DFT results

formula	system	functional	remark	result
clean a-InGaZnO4 slab	surface Zn atom (bonded to 3 O, and to As of the adsorbate; 1.6 Å below the adsorbate-free surface's top heavy atom) beside intact adsorbed AsH3, adsorbed at an areal density of 0.86/nm²	r2SCAN+rVV10	one small patch, and a learned potential made the glass	shortest Zn-O bond distance 1.90 Å; Zn-O bond length (max) 2.03 Å; surface–adsorbate Zn–As bond length 2.49 Å
hydroxylated wurtzite ZnO(0001), with 5.6 bridging OH per nm²	surface Zn atom (bonded to 3 O, and to Cl of the adsorbate; 1.4 Å below the adsorbate-free surface's top heavy atom; one of 3 alike) beside reacted BCl3 (split into BCl (on O) and 2 × Cl (on Zn)), coverage 0.92 per nm²	r2SCAN+rVV10	the slab has an unscreened polarization field; other products may be lower	shortest Zn-O bond distance 1.95 Å; Zn-O bond length (max) 1.97 Å; surface–adsorbate Zn–Cl bond length 2.37 Å